InGaZnO<sub>4</sub> (amorphous), O atom (bonded to 1 In and 2 Ga; 2.66 Å from the defect) at an O vacancy holding two H (charge +2; as one H on metal and a hydroxyl; the missing O was bonded to 1 In, 1 Ga and 1 Zn; nearest metals Zn at 1.9 Å, Ga at 2.0 Å, In at 2.5 Å, Ga at 2.7 Å and Ga at 3.1 Å) by HSE06 on r²SCAN geometries (remark: such values missed their lab check; a learned potential made the glass) → ¹⁷O QCC (C_Q) 5.09 MHz
amorphous In-Ga-Zn oxide (In:Ga:Zn = 4:1:1), O atom (bonded to 1 In, 1 Ga and 1 Zn; to 3 In and 1 Ga without the defect; 2.33 Å from the defect) at an O vacancy holding one H (charge -1; as H on metal; the missing O was bonded to 3 In and 1 Ga; nearest metals In at 1.6 Å, In at 1.7 Å, In at 2.5 Å, In at 3.3 Å and In at 3.4 Å) by r2SCAN (remark: such values missed their lab check; a learned potential made the glass; it may ionize in a larger cell; metals trap two of the electrons, and in HSE06 such forms are almost never as stable as charge +1) → ¹⁷O QCC (C_Q) 2.89 MHz, EFG asymmetry parameter η 0.29